DFT results

With r2SCAN meta-GGA, we obtain for K3PaGe2O8 (P-3m1) a mean Bader effective charge Q_B of K of 0.86 e, a mean Bader effective charge Q_B of Pa of 3.02 e, a mean Bader effective charge Q_B of Ge of 2.41 e and a mean Bader effective charge Q_B of O of -1.30 e.

Calculations on Tl2InCrCl6 (R-3) with r²SCAN+U+rVV10 yield a Cr–Cl nearest-neighbor distance of 2.36 Å, an In–Cl nearest-neighbor distance of 3.00 Å and a Tl–Cl nearest-neighbor distance of 3.22 Å.

With r²SCAN+rVV10, we obtain for GdInCl6 (C2) an on-site magnetic moment m_Gd of 6.95 μB.

Calculations on Sr2Rh4GaSb3 (P-4m2) with r2SCAN meta-GGA yield a maximum ρλ over the transport axes of 27.0 ×10⁻¹⁶ Ω m².